ordered In0.5Al0.375Ga0.125S0.375Se0.625 (space group No. 6) / PBE+D3(BJ) / average volume per atom: 25.8 A^3/atom